Relaxed structures from a DFT study of GaMe3 adsorbed on bare Au(111)

They can include metastable forms and reference structures, such as a clean host or a free molecule. Learned potentials proposed many of the starting structures, and made any amorphous part.

A slab (Au64C3GaH9), relaxed in r2SCAN+rVV10 with the first 32 atoms held:
77
Lattice="11.5975 0 0 -5.7987 10.0437 0 0 0 28" pbc="T T F"
Au 0 1.674 5
Au 2.899 1.674 5
Au 5.799 1.674 5
Au 8.698 1.674 5
Au -1.45 4.185 5
Au 1.45 4.185 5
Au 4.349 4.185 5
Au 7.248 4.185 5
Au -2.899 6.696 5
Au 0 6.696 5
Au 2.899 6.696 5
Au 5.799 6.696 5
Au -4.349 9.207 5
Au -1.45 9.207 5
Au 1.45 9.207 5
Au 4.349 9.207 5
Au 1.45 0.837 7.367
Au 4.349 0.837 7.367
Au 7.248 0.837 7.367
Au 10.148 0.837 7.367
Au 0 3.348 7.367
Au 2.899 3.348 7.367
Au 5.799 3.348 7.367
Au 8.698 3.348 7.367
Au -1.45 5.859 7.367
Au 1.45 5.859 7.367
Au 4.349 5.859 7.367
Au 7.248 5.859 7.367
Au -2.899 8.37 7.367
Au 0 8.37 7.367
Au 2.899 8.37 7.367
Au 5.799 8.37 7.367
Au 2.846 0.031 9.726
Au 5.738 0.035 9.724
Au 8.635 0.032 9.724
Au 11.539 0.037 9.711
Au 1.389 2.543 9.711
Au 4.288 2.546 9.714
Au 7.191 2.546 9.714
Au 10.092 2.543 9.711
Au -0.059 5.061 9.725
Au 2.841 5.053 9.713
Au 5.74 5.056 9.718
Au 8.64 5.054 9.714
Au -1.509 7.568 9.724
Au 1.39 7.567 9.721
Au 4.292 7.569 9.714
Au 7.188 7.568 9.714
Au -0.086 1.724 12.104
Au 2.808 1.731 12.097
Au 5.711 1.742 12.091
Au 8.615 1.73 12.095
Au -1.54 4.229 12.095
Au 1.366 4.231 12.097
Au 4.262 4.236 12.108
Au 7.161 4.235 12.106
Au -3.002 6.739 12.091
Au -0.086 6.746 12.109
Au 2.827 6.738 12.091
Au 5.711 6.746 12.108
Au -4.445 9.257 12.097
Au -1.538 9.257 12.118
Au 1.364 9.258 12.107
Au 4.268 9.258 12.097
Ga -0.157 8.432 14.697
H 3.964 0.429 14.839
H 7.375 0.381 14.826
H 0.692 5.931 14.836
H -1.087 5.966 14.836
H -2.751 8.947 14.831
H 2.445 8.873 14.838
C -0.186 6.497 15.148
C -1.822 9.425 15.142
C 1.53 9.383 15.144
H -0.184 6.519 16.248
H -1.796 9.405 16.242
H 1.509 9.378 16.243

A slab (Au64C3GaH9), relaxed in r2SCAN+rVV10 with the first 32 atoms held:
77
Lattice="11.5975 0 0 -5.7987 10.0437 0 0 0 28" pbc="T T F"
Au 0 1.674 5
Au 2.899 1.674 5
Au 5.799 1.674 5
Au 8.698 1.674 5
Au -1.45 4.185 5
Au 1.45 4.185 5
Au 4.349 4.185 5
Au 7.248 4.185 5
Au -2.899 6.696 5
Au 0 6.696 5
Au 2.899 6.696 5
Au 5.799 6.696 5
Au -4.349 9.207 5
Au -1.45 9.207 5
Au 1.45 9.207 5
Au 4.349 9.207 5
Au 1.45 0.837 7.367
Au 4.349 0.837 7.367
Au 7.248 0.837 7.367
Au 10.148 0.837 7.367
Au 0 3.348 7.367
Au 2.899 3.348 7.367
Au 5.799 3.348 7.367
Au 8.698 3.348 7.367
Au -1.45 5.859 7.367
Au 1.45 5.859 7.367
Au 4.349 5.859 7.367
Au 7.248 5.859 7.367
Au -2.899 8.37 7.367
Au 0 8.37 7.367
Au 2.899 8.37 7.367
Au 5.799 8.37 7.367
Au 2.839 0.031 9.712
Au 5.741 0.034 9.717
Au 8.644 0.031 9.712
Au 11.541 0.032 9.713
Au 1.393 2.548 9.722
Au 4.292 2.544 9.716
Au 7.189 2.544 9.716
Au 10.088 2.546 9.721
Au -0.057 5.054 9.723
Au 2.838 5.052 9.722
Au 5.741 5.058 9.712
Au 8.642 5.053 9.721
Au -1.505 7.566 9.721
Au 1.39 7.566 9.72
Au 4.293 7.566 9.713
Au 7.189 7.566 9.713
Au -0.083 1.707 12.092
Au 2.82 1.718 12.094
Au 5.713 1.723 12.108
Au 8.609 1.718 12.095
Au -1.538 4.239 12.108
Au 1.356 4.239 12.118
Au 4.27 4.231 12.095
Au 7.159 4.232 12.096
Au -0.089 6.747 12.105
Au 5.714 6.744 12.105
Au -3 6.753 12.096
Au 2.829 6.751 12.093
Au -4.434 9.255 12.105
Au -1.535 9.26 12.097
Au 1.366 9.261 12.096
Au 4.264 9.256 12.104
Ga 0.021 4.973 14.724
H -1.649 2.935 14.835
H 1.747 2.97 14.825
H -2.57 4.457 14.847
H 2.626 4.517 14.827
H 0.898 7.457 14.839
H -0.88 7.451 14.855
C 1.713 4.013 15.144
C -1.641 3.977 15.159
C 0.014 6.908 15.165
H 1.699 4.02 16.244
H -1.631 3.977 16.259
H 0.023 6.9 16.264

A slab (Au64C3GaH9), relaxed in r2SCAN+rVV10 with the first 32 atoms held:
77
Lattice="11.5975 0 0 -5.7987 10.0437 0 0 0 28" pbc="T T F"
Au 0 1.674 5
Au 2.899 1.674 5
Au 5.799 1.674 5
Au 8.698 1.674 5
Au -1.45 4.185 5
Au 1.45 4.185 5
Au 4.349 4.185 5
Au 7.248 4.185 5
Au -2.899 6.696 5
Au 0 6.696 5
Au 2.899 6.696 5
Au 5.799 6.696 5
Au -4.349 9.207 5
Au -1.45 9.207 5
Au 1.45 9.207 5
Au 4.349 9.207 5
Au 1.45 0.837 7.367
Au 4.349 0.837 7.367
Au 7.248 0.837 7.367
Au 10.148 0.837 7.367
Au 0 3.348 7.367
Au 2.899 3.348 7.367
Au 5.799 3.348 7.367
Au 8.698 3.348 7.367
Au -1.45 5.859 7.367
Au 1.45 5.859 7.367
Au 4.349 5.859 7.367
Au 7.248 5.859 7.367
Au -2.899 8.37 7.367
Au 0 8.37 7.367
Au 2.899 8.37 7.367
Au 5.799 8.37 7.367
Au 2.84 0.035 9.714
Au 5.74 0.035 9.723
Au 8.641 0.035 9.721
Au 11.543 0.035 9.714
Au 1.393 2.548 9.711
Au 4.297 2.542 9.725
Au 7.19 2.545 9.724
Au 10.085 2.542 9.725
Au -0.054 5.054 9.711
Au 2.84 5.054 9.711
Au 5.739 5.057 9.714
Au 8.643 5.057 9.714
Au -1.507 7.565 9.714
Au 1.392 7.572 9.723
Au 4.292 7.564 9.714
Au 7.191 7.567 9.718
Au -0.079 1.724 12.096
Au 2.808 1.724 12.096
Au 5.715 1.724 12.117
Au 8.613 1.722 12.112
Au -1.529 4.242 12.094
Au 1.367 4.234 12.104
Au 4.26 4.243 12.096
Au 7.163 4.253 12.09
Au -2.983 6.746 12.106
Au -0.087 6.74 12.096
Au 2.818 6.741 12.097
Au 5.714 6.747 12.108
Au -1.549 9.25 12.093
Au 4.279 9.249 12.092
Au -4.434 9.257 12.108
Au 1.365 9.253 12.103
Ga 7.144 1.022 14.702
H 4.532 1.44 14.832
H 9.729 1.583 14.83
H 5.389 2.999 14.83
H 8.782 3.089 14.826
H 0.521 8.561 14.838
H 2.3 8.612 14.852
C 5.442 1.955 15.142
C 8.792 2.045 15.142
C 1.392 9.135 15.158
H 5.467 1.941 16.241
H 8.774 2.033 16.241
H 1.382 9.152 16.257

A slab (Au64C3GaH9), relaxed in r2SCAN+rVV10 with the first 32 atoms held:
77
Lattice="11.5975 0 0 -5.7987 10.0437 0 0 0 28" pbc="T T F"
Au 0 1.674 5
Au 2.899 1.674 5
Au 5.799 1.674 5
Au 8.698 1.674 5
Au -1.45 4.185 5
Au 1.45 4.185 5
Au 4.349 4.185 5
Au 7.248 4.185 5
Au -2.899 6.696 5
Au 0 6.696 5
Au 2.899 6.696 5
Au 5.799 6.696 5
Au -4.349 9.207 5
Au -1.45 9.207 5
Au 1.45 9.207 5
Au 4.349 9.207 5
Au 1.45 0.837 7.367
Au 4.349 0.837 7.367
Au 7.248 0.837 7.367
Au 10.148 0.837 7.367
Au 0 3.348 7.367
Au 2.899 3.348 7.367
Au 5.799 3.348 7.367
Au 8.698 3.348 7.367
Au -1.45 5.859 7.367
Au 1.45 5.859 7.367
Au 4.349 5.859 7.367
Au 7.248 5.859 7.367
Au -2.899 8.37 7.367
Au 0 8.37 7.367
Au 2.899 8.37 7.367
Au 5.799 8.37 7.367
Au 2.847 0.03 9.725
Au 5.74 0.034 9.723
Au 8.636 0.03 9.724
Au 11.541 0.036 9.711
Au 1.39 2.542 9.711
Au 4.29 2.545 9.714
Au 7.193 2.545 9.714
Au 10.093 2.542 9.711
Au -0.058 5.061 9.724
Au 2.842 5.052 9.713
Au 5.741 5.055 9.718
Au 8.641 5.053 9.714
Au -1.508 7.567 9.723
Au 1.392 7.566 9.721
Au 4.293 7.567 9.714
Au 7.189 7.567 9.713
Au -0.083 1.722 12.104
Au 2.81 1.73 12.096
Au 5.713 1.74 12.091
Au 8.617 1.728 12.096
Au -1.538 4.227 12.095
Au 1.367 4.229 12.097
Au 4.264 4.234 12.108
Au 7.164 4.234 12.106
Au -3 6.737 12.091
Au -0.083 6.744 12.109
Au 2.829 6.736 12.091
Au 5.713 6.744 12.108
Au -4.441 9.256 12.096
Au -1.535 9.255 12.116
Au 1.366 9.257 12.107
Au 4.27 9.256 12.097
Ga -0.151 8.431 14.697
H 7.476 0.296 14.826
H 4.062 0.5 14.83
H 0.575 5.888 14.832
H -1.2 6.015 14.835
H 2.466 8.745 14.845
H -2.72 9.061 14.831
C -0.273 6.499 15.146
C 1.578 9.301 15.147
C -1.77 9.499 15.14
H -0.267 6.521 16.245
H 1.552 9.303 16.246
H -1.746 9.481 16.239

A slab (Au64C3GaH9), relaxed in r2SCAN+rVV10 with the first 32 atoms held:
77
Lattice="11.5975 0 0 -5.7987 10.0437 0 0 0 28" pbc="T T F"
Au 0 1.674 5
Au 2.899 1.674 5
Au 5.799 1.674 5
Au 8.698 1.674 5
Au -1.45 4.185 5
Au 1.45 4.185 5
Au 4.349 4.185 5
Au 7.248 4.185 5
Au -2.899 6.696 5
Au 0 6.696 5
Au 2.899 6.696 5
Au 5.799 6.696 5
Au -4.349 9.207 5
Au -1.45 9.207 5
Au 1.45 9.207 5
Au 4.349 9.207 5
Au 1.45 0.837 7.367
Au 4.349 0.837 7.367
Au 7.248 0.837 7.367
Au 10.148 0.837 7.367
Au 0 3.348 7.367
Au 2.899 3.348 7.367
Au 5.799 3.348 7.367
Au 8.698 3.348 7.367
Au -1.45 5.859 7.367
Au 1.45 5.859 7.367
Au 4.349 5.859 7.367
Au 7.248 5.859 7.367
Au -2.899 8.37 7.367
Au 0 8.37 7.367
Au 2.899 8.37 7.367
Au 5.799 8.37 7.367
Au 2.843 0.031 9.701
Au 5.748 0.033 9.716
Au 8.646 0.031 9.717
Au 11.554 0.031 9.7
Au 7.198 2.547 9.716
Au 10.099 2.544 9.707
Au 4.294 2.55 9.707
Au 5.74 5.056 9.707
Au 8.653 5.056 9.704
Au -1.496 7.551 9.706
Au 1.4 7.564 9.695
Au 4.296 7.557 9.71
Au 7.196 7.563 9.707
Au 1.392 2.574 9.766
Au -0.018 5.029 9.79
Au 2.802 5.031 9.794
Au -0.114 1.681 12.06
Au 2.86 1.683 12.058
Au 5.736 1.721 12.109
Au 8.61 1.719 12.115
Au -1.572 4.215 12.08
Au 4.324 4.221 12.084
Au 7.174 4.238 12.114
Au -2.98 6.744 12.09
Au 5.739 6.747 12.095
Au -0.089 6.8 12.073
Au 2.846 6.806 12.062
Au -4.422 9.245 12.102
Au -1.536 9.261 12.1
Au 1.371 9.292 12.115
Au 4.286 9.265 12.101
Au 1.387 4.178 12.444
Ga 1.396 6.271 14.231
H 1.438 2.47 14.471
C 1.312 3.551 14.499
H -1.123 5.931 14.827
H 0.342 3.79 14.929
H 3.897 5.882 14.85
H 2.132 3.972 15.083
C -0.285 6.484 15.249
C 3.085 6.497 15.237
H 3.395 7.543 15.192
H -0.55 7.543 15.279
H -0.089 6.138 16.268
H 2.882 6.232 16.279

A slab (Au64C3GaH9), relaxed in rev-vdW-DF2 with the first 32 atoms held:
77
Lattice="11.688 0 0 -5.844 10.1221 0 0 0 28.2184" pbc="T T F"
Au 0 1.687 5.039
Au 2.922 1.687 5.039
Au 5.844 1.687 5.039
Au 8.766 1.687 5.039
Au -1.461 4.218 5.039
Au 1.461 4.218 5.039
Au 4.383 4.218 5.039
Au 7.305 4.218 5.039
Au -2.922 6.748 5.039
Au 0 6.748 5.039
Au 2.922 6.748 5.039
Au 5.844 6.748 5.039
Au -4.383 9.279 5.039
Au -1.461 9.279 5.039
Au 1.461 9.279 5.039
Au 4.383 9.279 5.039
Au 1.461 0.844 7.425
Au 4.383 0.844 7.425
Au 7.304 0.844 7.425
Au 10.227 0.844 7.425
Au 0 3.374 7.425
Au 2.922 3.374 7.425
Au 5.844 3.374 7.425
Au 8.766 3.374 7.425
Au -1.461 5.905 7.425
Au 1.461 5.905 7.425
Au 4.383 5.905 7.425
Au 7.304 5.905 7.425
Au -2.922 8.435 7.425
Au 0 8.435 7.425
Au 2.922 8.435 7.425
Au 5.844 8.435 7.425
Au 2.871 0.029 9.802
Au 5.785 0.033 9.797
Au 8.707 0.031 9.797
Au 11.632 0.035 9.789
Au 1.403 2.561 9.79
Au 4.325 2.564 9.79
Au 7.25 2.563 9.791
Au 10.173 2.562 9.789
Au -0.057 5.097 9.797
Au 2.866 5.091 9.792
Au 5.787 5.094 9.794
Au 8.71 5.092 9.791
Au -1.519 7.626 9.797
Au 1.405 7.623 9.793
Au 4.329 7.625 9.791
Au 7.247 7.625 9.79
Au -0.08 1.733 12.197
Au 2.839 1.738 12.189
Au 5.761 1.745 12.186
Au 8.687 1.738 12.19
Au -1.544 4.261 12.191
Au 1.381 4.263 12.192
Au 4.301 4.265 12.2
Au 7.224 4.264 12.198
Au -3.013 6.79 12.185
Au -0.08 6.796 12.194
Au 2.849 6.79 12.189
Au 5.762 6.795 12.2
Au -4.47 9.325 12.188
Au -1.533 9.321 12.219
Au 1.381 9.324 12.192
Au 4.303 9.326 12.193
H 3.743 0.432 15.003
H 7.148 0.555 15.03
H -1.139 6.082 15.029
H 0.654 6.125 15.039
Ga -0.311 8.591 15.014
H -2.937 8.967 14.998
H 2.273 9.168 15.038
C -0.257 6.632 15.386
C -2.054 9.514 15.352
C 1.344 9.64 15.388
H -0.259 6.581 16.491
H -2.093 9.532 16.459
H 1.389 9.669 16.493

A slab (Au64C3GaH9), relaxed in vdW-DF2 with the first 32 atoms held:
77
Lattice="12.3119 0 0 -6.1559 10.6624 0 0 0 29.7248" pbc="T T F"
Au 0 1.777 5.308
Au 3.078 1.777 5.308
Au 6.156 1.777 5.308
Au 9.234 1.777 5.308
Au -1.539 4.443 5.308
Au 1.539 4.443 5.308
Au 4.617 4.443 5.308
Au 7.694 4.443 5.308
Au -3.078 7.109 5.308
Au 0 7.109 5.308
Au 3.078 7.109 5.308
Au 6.156 7.109 5.308
Au -4.617 9.774 5.308
Au -1.539 9.774 5.308
Au 1.539 9.774 5.308
Au 4.617 9.774 5.308
Au 1.539 0.889 7.821
Au 4.617 0.889 7.821
Au 7.694 0.889 7.821
Au 10.773 0.889 7.821
Au 0 3.554 7.821
Au 3.078 3.554 7.821
Au 6.156 3.554 7.821
Au 9.234 3.554 7.821
Au -1.539 6.22 7.821
Au 1.539 6.22 7.821
Au 4.617 6.22 7.821
Au 7.694 6.22 7.821
Au -3.078 8.886 7.821
Au 0 8.886 7.821
Au 3.078 8.886 7.821
Au 6.156 8.886 7.821
Au 3.018 0.034 10.312
Au 6.093 0.035 10.312
Au 9.175 0.037 10.312
Au 12.248 0.037 10.311
Au 1.475 2.702 10.311
Au 4.556 2.705 10.307
Au 7.637 2.701 10.312
Au 10.712 2.701 10.312
Au -0.061 5.364 10.312
Au 3.017 5.367 10.314
Au 6.094 5.367 10.314
Au 9.174 5.364 10.312
Au -1.6 8.034 10.312
Au 1.482 8.03 10.308
Au 4.556 8.031 10.313
Au 7.631 8.03 10.307
Au 2.983 1.842 12.846
Au 6.061 1.843 12.847
Au -3.182 7.158 12.848
Au -0.088 7.159 12.846
Au -4.721 9.823 12.846
Au 1.451 9.825 12.846
Au -0.095 1.832 12.867
Au 9.14 1.833 12.866
Au -1.634 4.496 12.866
Au 1.443 4.498 12.871
Au 4.52 4.503 12.872
Au 7.6 4.498 12.867
Au 2.986 7.161 12.872
Au 6.055 7.162 12.872
Au -1.634 9.829 12.887
Au 4.521 9.83 12.871
H 2.806 1.166 15.906
H 6.156 1.186 15.894
H -2.531 7.392 15.9
H -0.751 7.405 15.911
H -4.228 10.28 15.902
H 0.903 10.315 15.915
Ga -1.661 9.846 16.249
C 2.739 0.18 16.371
C 6.235 0.207 16.372
C -1.647 7.827 16.372
H 2.489 0.319 17.428
H 6.474 0.363 17.429
H -1.652 7.542 17.43

A slab (Au64C3GaH9), relaxed in rev-vdW-DF2 with the first 32 atoms held:
77
Lattice="11.688 0 0 -5.844 10.1221 0 0 0 28.2184" pbc="T T F"
Au 0 1.687 5.039
Au 2.922 1.687 5.039
Au 5.844 1.687 5.039
Au 8.766 1.687 5.039
Au -1.461 4.218 5.039
Au 1.461 4.218 5.039
Au 4.383 4.218 5.039
Au 7.305 4.218 5.039
Au -2.922 6.748 5.039
Au 0 6.748 5.039
Au 2.922 6.748 5.039
Au 5.844 6.748 5.039
Au -4.383 9.279 5.039
Au -1.461 9.279 5.039
Au 1.461 9.279 5.039
Au 4.383 9.279 5.039
Au 1.461 0.844 7.425
Au 4.383 0.844 7.425
Au 7.304 0.844 7.425
Au 10.227 0.844 7.425
Au 0 3.374 7.425
Au 2.922 3.374 7.425
Au 5.844 3.374 7.425
Au 8.766 3.374 7.425
Au -1.461 5.905 7.425
Au 1.461 5.905 7.425
Au 4.383 5.905 7.425
Au 7.304 5.905 7.425
Au -2.922 8.435 7.425
Au 0 8.435 7.425
Au 2.922 8.435 7.425
Au 5.844 8.435 7.425
Au 2.867 0.032 9.778
Au 5.795 0.032 9.792
Au 8.714 0.032 9.793
Au 11.645 0.031 9.776
Au 1.406 2.593 9.838
Au 4.328 2.569 9.783
Au 7.254 2.566 9.792
Au 10.177 2.564 9.784
Au 5.785 5.095 9.783
Au 8.722 5.094 9.782
Au -1.506 7.609 9.784
Au 1.411 7.623 9.77
Au 4.332 7.617 9.784
Au 7.255 7.622 9.783
Au -0.017 5.066 9.861
Au 2.825 5.072 9.867
Au -0.11 1.697 12.149
Au 2.875 1.705 12.156
Au 5.779 1.734 12.201
Au 8.678 1.733 12.207
Au -1.58 4.249 12.179
Au 4.35 4.254 12.173
Au 7.229 4.269 12.205
Au -2.999 6.795 12.183
Au -0.083 6.837 12.163
Au 5.787 6.799 12.185
Au 2.873 6.86 12.153
Au -4.453 9.318 12.195
Au -1.545 9.334 12.19
Au 4.323 9.339 12.195
Au 1.384 9.36 12.209
Au 1.383 4.221 12.562
Ga 1.462 6.451 14.372
H 1.082 2.541 14.617
C 1.312 3.613 14.625
H 3.932 5.798 14.956
H -1.088 6.277 15.005
H 2.295 3.777 15.081
H 0.511 4.137 15.164
C 3.169 6.447 15.401
C -0.211 6.806 15.398
H 3.556 7.476 15.438
H -0.41 7.886 15.371
H 2.93 6.112 16.422
H -0.019 6.497 16.438

A slab (Au64C3GaH9), relaxed in vdW-DF2 with the first 32 atoms held:
77
Lattice="12.3119 0 0 -6.1559 10.6624 0 0 0 29.7248" pbc="T T F"
Au 0 1.777 5.308
Au 3.078 1.777 5.308
Au 6.156 1.777 5.308
Au 9.234 1.777 5.308
Au -1.539 4.443 5.308
Au 1.539 4.443 5.308
Au 4.617 4.443 5.308
Au 7.694 4.443 5.308
Au -3.078 7.109 5.308
Au 0 7.109 5.308
Au 3.078 7.109 5.308
Au 6.156 7.109 5.308
Au -4.617 9.774 5.308
Au -1.539 9.774 5.308
Au 1.539 9.774 5.308
Au 4.617 9.774 5.308
Au 1.539 0.889 7.821
Au 4.617 0.889 7.821
Au 7.694 0.889 7.821
Au 10.773 0.889 7.821
Au 0 3.554 7.821
Au 3.078 3.554 7.821
Au 6.156 3.554 7.821
Au 9.234 3.554 7.821
Au -1.539 6.22 7.821
Au 1.539 6.22 7.821
Au 4.617 6.22 7.821
Au 7.694 6.22 7.821
Au -3.078 8.886 7.821
Au 0 8.886 7.821
Au 3.078 8.886 7.821
Au 6.156 8.886 7.821
Au 6.103 0.013 10.283
Au 12.262 0.012 10.287
Au 3.021 0.065 10.301
Au 7.634 2.692 10.293
Au 10.735 2.691 10.282
Au 1.552 2.769 10.291
Au 4.52 2.771 10.293
Au 5.989 5.35 10.287
Au 0.078 5.355 10.273
Au 9.184 5.371 10.27
Au 1.565 7.911 10.294
Au 4.495 7.916 10.303
Au -1.59 8.033 10.272
Au 7.633 8.028 10.271
Au 3.032 10.646 10.293
Au 1.487 4.518 12.732
Au -0.128 7.172 12.746
Au -0.099 1.801 12.79
Au 6.104 1.796 12.786
Au 9.16 1.799 12.819
Au -1.623 4.481 12.769
Au 4.567 4.518 12.764
Au 7.639 4.479 12.782
Au -3.154 7.15 12.832
Au 6.126 7.181 12.768
Au -1.626 9.818 12.838
Au 1.462 9.79 12.795
Au 4.544 9.804 12.834
Au 3.005 1.773 12.866
Au 3.007 7.125 12.943
Au -4.696 9.821 12.858
Au 2.999 3.844 15.124
Ga 2.986 6.512 15.605
H 0.389 6.355 15.768
H 5.582 6.393 15.808
H 0.959 7.99 16.189
H 4.983 8.019 16.217
C 1.144 6.921 16.31
C 4.811 6.949 16.337
C 2.999 3.498 17.23
H 3.022 2.414 17.338
H 1.12 6.66 17.37
H 4.824 6.689 17.398
H 2.089 3.909 17.662
H 3.885 3.949 17.672
